Calculated properties

compound; space group; case; method; surface formation energy [J/m^2]
CsLiSnCl6(11-20) surface; P312; 9.8 Å thin film; DFT-r2SCAN; 0.2